## cubic Al₄NiPt₃ (#229)
EAM (force field) results
energy of mixing from NiAl and PtAl in the Pm-3m structure: 12.50 meV/atom